HSE06+D3(BJ) run on HfSe₂Te₂Zr (P3̄m1, No. 164) (remark: without LO-TO splitting) finished: highest Γ-point phonon frequency = 250 cm⁻¹
DFT (LDA) run on Al₂AsB₂P₃ (P3m1, No. 156) finished: calculated bandgap = 0.0 eV
r²SCAN+D4 run on HNaSeZn (R3̄m, No. 166) finished: ΔE_f = -0.7 eV per atom
hybrid DFT (HSE06) run on InPS₃Se (P1, No. 1), +3% [001] uniaxial strain finished: calculated direct band gap = 3.305 eV
DFT (r2SCAN) run on LuMg₂NbO₆ (R3, No. 146) (remark: without LO-TO splitting) finished: highest Γ-point phonon frequency = 751 cm⁻¹
OFR2 run on CuO₈PtRu₂ (Immm, No. 71) finished: D(E) averaged from about 0.4 eV below to about 0.4 eV above E_F = 0.631 states/eV per atom
AM05 run on BaPtSn₃ (I4mm, No. 107) finished: average volume per atom = 26 Å^3/atom
DFT-PBEsol run on bcc Ba finished: electrical resistivity at 300 K = 30 μΩ·cm [observed: resistivity = 35.7 μΩ cm (bcc, 293 K)]